compound & symmetry & system & theory & remark & result \\
\hline
ordered Cd$_{0.5}$Hg$_{0.5}$Te & R3m & (11$\bar{2}$0)-oriented surface, 4.7 Å thin film & PET-OMAD-S (machine-learned potential) & - & surface energy 0.18 J/m2 \\
Fe2O3 & R-3c & (0001) surface, 8.9 Å film & LDA & - & net magnetic moment 1.08 μB/atom \\
ordered Si$_{0.25}$Ge$_{0.75}$O$_{2}$ & P1 & - & PBEsol & - & density 2.696 g/cm³; lattice constant a 5.130 Å; lattice constant b 7.266 Å; lattice constant c 7.366 Å; mean distance from Si to its 4 nearest neighbours 1.637 Å \\
rocksalt CZr & - & - & AM05 & - & density of states within about 0.4 eV of the Fermi level 0.156 states/eV per atom \\
Cl$_{6}$NiTi & R3 & ultrathin sheet, 2L & PBE & - & net magnetic moment 0.25 μB/atom \\
CrSi$_{4}$W & Cmmm & - & PBEsol & doubtful: it includes the strain energy of another functional's geometry & formation energy -0.42 eV/atom \\
NaPb & P4/mmm & (110)-oriented surface, 9.5 Å thin film & PBE & doubtful: it includes the strain energy of another functional's geometry & surface energy 0.27 J/m2 \\
Al$_{3}$As$_{5}$Ga$_{3}$Sb & P1 & neutral H in an interstitial position, 24-atom host supercell, chemical potentials taken from the elemental phases & revPBE & doubtful: it includes the strain energy of another functional's geometry & formation energy 1.90 eV \\